Computed values

compound, symmetry, method, permittivity at 633 nm (ε1), permittivity at 633 nm (ε2)
cubic Sc3NbO, Pm-3m, DFT-r2SCAN, 0.78, 17
tetragonal La2ZnSb4, P-4m2, r²SCAN+rVV10, 9.2, 12
tetragonal Mg4Ag3Al, P4/mmm, DFT-r2SCAN, -30, 20
La3Rh8In, R3m, DFT-r2SCAN, -8.2, 27
tetragonal La7GeBi2N2, I4/mmm, r²SCAN+rVV10, 6.8, 9.4
HfIr2Si2, P4/nmm, DFT-r2SCAN, 3.6, 16
YbAlB4, Pbam, DFT-r2SCAN, 0.59, 11
Ti2FeB2, Cmmm, DFT-r2SCAN, 3.1, 21
tetragonal YRhAl5, P4/mmm, DFT-r2SCAN, 2.7, 22
tetragonal Ti2MnIr2AgAl2, P-4m2, DFT-r2SCAN, 17, 20
TiNbGaN, P-6m2, DFT-r2SCAN, 9.9, 19
monoclinic TiSbS4, C2/m, r²SCAN+rVV10, 4.5, 5.5
orthorhombic NbMo, Imma, DFT-r2SCAN, -1.9, 26
rhombohedral LaPdCuIn, R3m, DFT-r2SCAN, -2.8, 9.1
trigonal Y2CuAgGa2, P3m1, DFT-r2SCAN, -6.7, 15
BaIrBi2, Cmcm, r²SCAN+rVV10, 1.3, 15
tetragonal BaMg2In2, I4/mmm, DFT-r2SCAN, -6.7, 20
hexagonal Hf2CAs, P6_3/mmc, DFT-r2SCAN, 8.2, 14
orthorhombic Ti3Ta2Nb7, Immm, DFT-r2SCAN, -5.6, 12
Au5Sb, P-62m, DFT-r2SCAN, -19, 23
Ca2Cu3As4, Ibam, DFT-r2SCAN, 5.2, 16
Ba2MgGa4Al3, P-4m2, DFT-r2SCAN, 6.5, 27
tetragonal Hf2GaAs3, P-4m2, DFT-r2SCAN, 7.0, 12
orthorhombic Pt5Sb2, Cmcm, DFT-r2SCAN, -3.4, 23
orthorhombic LaMgNiAl, Amm2, DFT-r2SCAN, -0.31, 25
tetragonal Ba4Ag2O, I4/mmm, DFT-r2SCAN, -1.2, 4.8
Y5Pd4Ga, P4/mmm, DFT-r2SCAN, -4.5, 11
tetragonal Ru2RhGa3, P4/mmm, DFT-r2SCAN, 2.4, 9.6
monoclinic Ba2GaSn3, Cm, DFT-r2SCAN, 9.3, 16
rhombohedral Ba2Sr2Sn15, R-3m, DFT-r2SCAN, -10, 29
tetragonal Ti4TaRh3, P4/mmm, DFT-r2SCAN, 1.3, 17
orthorhombic LaGa4, Imma, DFT-r2SCAN, -19, 30